DFT results

r2SCAN+rVV10 gives a Ga dangling bond back-bonded to three N atoms near the interface of SiO₂ on the polar faces of Al₀.₂₅Ga₀.₇₅N (0.6 Å into the Al0.25Ga0.75N from interface 1, the metal face, (0001), of Al0.25Ga0.75N against SiO2, total charge 0, reaction: Ga• + H2O → Ga-OH + H) (remark: one path at one site in one model; the released atom ends up bonded, not free; the products have a lower arrangement; not checked against measurements) a reaction energy, ΔE of 1.56 eV.
r2SCAN+rVV10 predicts that an O vacancy near the interface of nitrided SiO2 on the polar faces of 4H-SiC (5.6 Å into the amorphous SiO2 from interface 1, the Si face, (0001), of 4H-SiC against nitrided SiO2, total charge 0, reaction: Si-Si + HF → Si-F + H-Si) (remark: one path at one site in one model; may include a change elsewhere in the stack; not checked against measurements) has a reaction energy, ΔE of -2.64 eV.
DFT (r2SCAN) predicts that an unsaturated Si bond (backing atoms Ge, Ge, Si) in the vicinity of the boundary between HfO₂/SiO₂ and Si₀.₇₅Ge₀.₂₅(001) constrained to the Si in-plane lattice parameter (0.6 Å into the Si0.75Ge0.25 from interface 4, the lower (001) face of Si0.75Ge0.25 against SiO2, total charge 0, reaction: Si-F → bare Si + F in a nearby bond) (remark: one path at one site in one model; not checked against measurements) has a reaction energy, ΔE of 1.73 eV.